Task: estimate the ωB97M-V//r2SCAN+rVV10 with a CCSD(T) cluster correction result for the etch step (*O)2Si(OH)2 + HI(g) → (*O)2SiI(OH) + H2O(g) (HI replacing OH) on SiO2(0001) (α-quartz) with a surface hydroxyl density of 9.7 nm⁻² in the form of geminal silanols (1.44 nm² cell) (remark: r2SCAN+rVV10 missed its lab check on barriers; a higher saddle may lie on the way; the saddle covers only a later part of the step).
Answer: activation barrier (from the adsorbed state) 1.32 eV, transition-state energy (relative to the separated reactants) 1.08 eV and overall barrier (largest rise from any state to a later one, desorption included) 1.32 eV

Task: estimate the HSE06-D3(BJ)//r2SCAN+rVV10 with a CCSD(T) cluster correction result for the reaction H(g) + Cl* → HCl(g) (abstraction by a radical) at a surface Si atom that is rebonded to a step on Cl/Si(001)-(2×1) with rebonded SB-type steps (4.73 nm² cell) (remark: r2SCAN+rVV10 missed its lab check on barriers).
Answer: activation barrier (from the adsorbed state) 0.53 eV, transition-state energy (relative to the separated reactants) 0.50 eV, reverse barrier (from the adsorbed products) 1.02 eV and overall barrier (largest rise from any state to a later one, desorption included) 0.53 eV